HSE06@PBE gives Hg4TeSO8 in P2 a calculated smallest valence-to-conduction band gap at the same k-point of 2.590 eV.
PBEsol+DMFT gives monoclinic Ni₄Fe₄CoPd₅ in Pm, no. 6 a calculated energy gap of 0.00 eV.
DFT-PBEsol predicts that the Be_In defect in hexagonal Ti₂InN in P6₃/mmc, no. 194 (1 of 8 replaced) has a cell parameter a of 3.040 angstrom, a lattice parameter c of 13.78 angstrom, an avg. dopant–NN distance (12 neighbors) of 2.959 angstrom and a relative variation of the volume per atom of -1.634 %.
DFT (LDA) gives an isolated sheet of hexagonal CdBr₂ in P6₃mc, no. 186 (4-layer-thick film) (remark: doubtful) a directionally averaged hole effective mass (harmonic mean) of 0.806 m_0.